First-principles data

Br$_{4}$GeLi$_{2}$ in I4/mmm, no. 139 | BEEF-vdW | electron effective mass: 0.25 m_e
CuO$_{8}$S$_{2}$Sc in C2/m, no. 12 | PBEsol+U (remark: doubtful) | electron effective mass: 2.45 m_e
HgS$_{4}$Zn$_{3}$ in P3m1, no. 156, (0001) plane strained biaxially by +2%, remaining dimensions unchanged | DFT (r2SCAN) | electron effective mass: 0.15 m_e
Cl$_{4}$Cu$_{2}$Mn in I$\bar{4}$, no. 82 | DFT (r2SCAN) | electron effective mass: 0.35 m_e
C4H7BrINS2 in Cc, -4.5% uniaxial strain along [100] | rVV10 (remark: doubtful) | electron effective mass: 9.06 m_e
AsCuLiRb in P2$_{1}$/m, no. 11 | TASK | electron effective mass: 0.35 m_e
C2H6N4Se2 in P21/c, at 4.5 GPa | BEEF-vdW | electron effective mass: 1.90 m_e
AgAlGeO4 in I-4, +1.2% biaxial strain in the (001) plane | DFT (r2SCAN) | electron effective mass: 0.50 m_e
scheelite-type CaMoO4 in I41/a, -0.8% biaxial strain in the (100) plane | BEEF-vdW | electron effective mass: 2.64 m_e
Al$_{2}$GaN$_{4}$Sc in Cmmm, no. 65 | DFT (r2SCAN) | electron effective mass: 0.56 m_e
MgZnTe2O8 in P2 | DFT-PBEsol | electron effective mass: 0.27 m_e
Hf$_{2}$S$_{10}$Sn$_{3}$ in P$\bar{3}$m1, no. 164 | r2SCAN+D3(BJ) | electron effective mass: 0.54 m_e
Ag$_{2}$HfO$_{6}$S in Fm$\bar{3}$m, no. 225, external pressure of 10 GPa | HLE17 | electron effective mass: 0.53 m_e
silver indium selenide (AgInSe$_{2}$) in P4$_{2}$/m, no. 84, uniaxial [100] strain of +1% | DFT (r2SCAN) | electron effective mass: 0.41 m_e
La2S2HF in P-6m2 | rSCAN | electron effective mass: 0.48 m_e
C$_{16}$H$_{8}$Se$_{3}$ in P2$_{1}$2$_{1}$2$_{1}$, no. 19, using the C$_{16}$H$_{8}$S$_{3}$ cell parameters | HSE06+D3(BJ) | electron effective mass: 2.52 m_e